Ta3NbCo8Ga4 (space group Pm-3m) by BEEF-vdW → calculated band gap 0.0 eV